compound	space group	case	functional	atomic volume [Å^3/atom]
orthorhombic HfSiW2O10	Pmm2	-	GGA-PBEsol	12.4
tetragonal CoAuLa2Sb4	P-4m2	(001) in-plane biaxial strain of +1.5%	LDA	24.2